- Ga3AlP3As in R3m, #160, -4.5% biaxial strain parallel to (11-20): DFT (PBEsol) mh* (harmonic average over directions) 0.260 m_0, ΔE vs. the undeformed cell 47.97 meV atom⁻¹, ⟨σ∥⟩ (tension positive) -8.293 GPa